Calculated properties

ZnPrSbO in P4/nmm, no. 129, at a temperature of 600 K; r²SCAN; frequency below which heat is carried (50%) 54 cm-1; frequency below which heat is carried (90%) 359 cm-1
YBiP2O8 in I-4m2, no. 119, at a temperature of 300 K; r²SCAN; frequency below which heat is carried (50%) 63 cm-1; frequency below which heat is carried (90%) 209 cm-1
Er3NdS6 in P21/m, no. 11, at a temperature of 300 K; r²SCAN; frequency below which heat is carried (50%) 43 cm-1; frequency below which heat is carried (90%) 101 cm-1
V4SrK2O12 in P4/nbm, no. 125, at a temperature of 300 K; r²SCAN; frequency below which heat is carried (50%) 57 cm-1; frequency below which heat is carried (90%) 313 cm-1
X2-Sc2SiO5 in C2/c, at 600 K; r²SCAN; frequency below which heat is carried (50%) 77 cm-1; frequency below which heat is carried (90%) 366 cm-1
YbO2H2Cl in Pnma, no. 62, at a temperature of 300 K; r2SCAN+rVV10; frequency below which heat is carried (50%) 57 cm-1; frequency below which heat is carried (90%) 156 cm-1
La3Si2O8Cl in C2/c, at 300 K; r²SCAN; frequency below which heat is carried (50%) 62 cm-1; frequency below which heat is carried (90%) 414 cm-1
D024 TiPd3 in P63/mmc, at 600 K; r²SCAN; frequency below which heat is carried (50%) 77 cm-1; frequency below which heat is carried (90%) 158 cm-1
scheelite-type MoSrO4 in I41/a, no. 88, at a temperature of 300 K; r²SCAN; frequency below which heat is carried (50%) 65 cm-1; frequency below which heat is carried (90%) 192 cm-1
Ca2Si9B36C in Cm, no. 8, at a temperature of 600 K; r²SCAN; frequency below which heat is carried (50%) 105 cm-1; frequency below which heat is carried (90%) 180 cm-1
TiLuO3Cl in C2/m, no. 12, at a temperature of 600 K; r²SCAN; frequency below which heat is carried (50%) 58 cm-1; frequency below which heat is carried (90%) 410 cm-1
ScY2K3S6 in C2/m, no. 12, at a temperature of 600 K; r2SCAN+rVV10; frequency below which heat is carried (50%) 64 cm-1; frequency below which heat is carried (90%) 145 cm-1